Calculated properties

CoMoF7 (space group Imma) by r²SCAN+U+rVV10 => net magnetic moment 0.00 μB/atom
LuAg3Br6 (space group P321) by r²SCAN+rVV10 => net magnetic moment 0.00 μB/atom
Mn13Si11N24 (space group P-4) by r2SCAN meta-GGA => net magnetic moment 0.06 μB/atom
Pd5As3 (space group Pmm2) by r²SCAN+rVV10 => net magnetic moment 0.00 μB/atom
MnCoIrSi (space group F-43m) by r2SCAN meta-GGA => net magnetic moment 1.39 μB/atom
Rb4CaCr3Cl12 (space group R-3) by r²SCAN+rVV10 => net magnetic moment 0.60 μB/atom
CuCo2O3 (space group R3m) by r²SCAN+U => net magnetic moment 0.00 μB/atom
Mn2IrPd2 (space group Cmmm) by r2SCAN meta-GGA (remark: the magnetic order is undecided) => net magnetic moment 0.11 μB/atom